Computed values

| Crystal | Symmetry | Case | Theory | Remark | Surface formation energy [J/m²] |
|---|---|---|---|---|---|
| HfZrTi2N4(110) slab | P4mm | thickness t = 6.6 Å | r2SCAN | - | 1.44 |
| Hg2Zn3S2Te3(010) slab | Imm2 | thickness t = 8.5 Å | SevenNet-0 (machine-learned potential) | - | 0.12 |
| Ce2O2S(11-20) slab | P-3m1 | thickness t = 7.8 Å | PBEsol | - | 1.10 |
| MgYNiCu(110) slab | F-43m | thickness t = 4.6 Å | SevenNet-l3i5 (machine-learned potential) | - | 0.76 |
| Au8Ag3Ga2(110) slab | Cmmm | thickness t = 13.9 Å | HSE06 | doubtful: it includes the strain energy of another functional's geometry | 0.68 |
| YAgSSe(10-11) slab | R-3m | thickness t = 11.2 Å | MS1 | doubtful: it includes the strain energy of another functional's geometry | 0.70 |
| Pd2Au3CuSn6 | P-3m1 | (10-10) surface, 10.9 Å film | BEEF-vdW | doubtful: it includes the strain energy of another functional's geometry | 0.71 |
| In5GaSb6(100) slab | C2 | thickness t = 6.8 Å | r2SCAN | - | 0.48 |
| Ta3W2Mo3(100) slab | Immm | thickness t = 8.0 Å | PET-OMat-S (machine-learned potential) | - | 3.42 |
| Ca2MgSe3(100) slab | Immm | thickness t = 6.1 Å | PET-OMat-S+D3(BJ) (machine-learned potential) | - | 1.11 |
| Bi2Se3(0001) slab | R-3c | thickness t = 9.7 Å | r2SCAN | - | 0.30 |
| Cs2PdTeO6(11-20) slab | P-3m1 | thickness t = 12.8 Å | HSE06 | - | 0.24 |
| Ta5VMo4(110) slab | P4/mmm | thickness t = 9.0 Å | MACE-MPA-0 (machine-learned potential) | - | 2.65 |
| RbNa5As2(010) slab | Immm | thickness t = 4.5 Å | MACE-MPA-0 (machine-learned potential) | - | 0.20 |
| CoNi(10-11) slab | P-3m1 | thickness t = 6.2 Å | HSE06 | doubtful: it includes the strain energy of another functional's geometry | 1.98 |
| ScPt2Si(110) slab | Cmcm | thickness t = 6.9 Å | PBEsol | - | 2.18 |
| YNi2In(10-10) slab | P6_3/mmc | thickness t = 7.5 Å | PBEsol | - | 1.72 |
| Fr5Br2I3(110) slab | C2/m | thickness t = 10.1 Å | PBEsol | - | 0.18 |
| VNbCSn | P-6m2 | (11-20) surface, 4.7 Å film | SevenNet-l3i5 (machine-learned potential) | - | 1.85 |
| Ti4CoZn3(110) slab | P4/mmm | thickness t = 8.5 Å | PET-OMat-S (machine-learned potential) | - | 1.67 |
| Nb8Au(100) slab | I4/mmm | thickness t = 9.7 Å | r2SCAN | - | 2.92 |
| ScTi2N2(010) slab | Immm | thickness t = 10.3 Å | PET-MAD-S 1.6 (machine-learned potential) | - | 2.03 |
| TiIrAu(100) slab | C2/m | thickness t = 8.7 Å | GAM | doubtful: it includes the strain energy of another functional's geometry | 1.66 |
| Ta3W4(101) slab | I4/mmm | thickness t = 9.5 Å | PET-MAD-S 1.6 (machine-learned potential) | - | 3.57 |
| Lu3Ru2Ge3(010) slab | Cmcm | thickness t = 10.5 Å | PET-OMAD-S (machine-learned potential) | - | 1.06 |
| LaPdCuGa(11-20) slab | R3m | thickness t = 6.5 Å | r2SCAN | - | 1.15 |
| Zr5Se4 | I4/m | (110) surface, 21.9 Å film | BEEF-vdW | doubtful: it includes the strain energy of another functional's geometry | 0.57 |
| Ta2MoCo9(0001) slab | P-3m1 | thickness t = 6.2 Å | PBEsol+SOC | doubtful: it includes the strain energy of another functional's geometry | 3.00 |
| Mg5MnPt6 | Immm | (001) surface, 6.2 Å film | r2SCAN | - | 1.57 |
| MoRu2(110) slab | C2/m | thickness t = 10.5 Å | PBEsol | - | 3.37 |
| KVSe2 | P63/mmc | (11-20) surface, 6.9 Å film | r2SCAN | doubtful: the cells may differ in a second way, such as a distortion that only some of them made, so their differences needn't come from the stated change | 0.33 |
| Ta4W5Mo(110) slab | P4/mmm | thickness t = 9.0 Å | BEEF-vdW | doubtful: it includes the strain energy of another functional's geometry | 3.09 |